Calculated properties

formula & symmetry & case & method & remark & result \\
\hline
Cs3RbTl2Cl10 & Pmm2 & - & HSE06 hybrid DFT & - & atomic volume 37.9 Å^3/atom \\
KScSeTe & R3m & neutral Te_Se defect, 28 atoms per supercell & r2SCAN meta-GGA & - & average outward displacement of the defect's nearest neighbors 0.093 Å; largest displacement of a host atom 0.141 Å \\
Sc2TaNbO8 & P2 & - & SCAN & doubtful & hole effective mass (harmonic mean over directions) 2.615 m0 \\
pyrochlore indium pyrosilicate & - & Ir_In defect, 1/8 substitution & vdW-DF3-opt1 & doubtful: it includes the strain energy of another functional's geometry & ΔE_sub 3.74 eV \\
LaRhSb2 & C2/m & - & TM & - & electronic DOS in a window of about ±0.4 eV centered on the Fermi energy 0.744 states/eV per atom \\
KCuCl2 & - & (11-20) film, ~10 Å thick, indexed on the ordered crystal's axes & DFT-LDA & - & conduction band minimum below the vacuum level 2.59 eV \\
Cu2GeS2Se & Imm2 & (010) surface, 5.6 Å film & r2SCAN+D3(BJ) & - & IP 4.97 eV \\
Fe3PtNi4 & R-3m & neutral V_Ni defect (next to 6 Fe and 6 Ni), 32 atoms per supercell & DFT (PBEsol) & - & electronic DOS in a window of about ±0.4 eV centered on the Fermi energy 1.083 states/eV per atom; electron spin polarization in an energy window around E_F -50.38 %; highest spin magnetic moment among all atomic sites 2.654 μ_B \\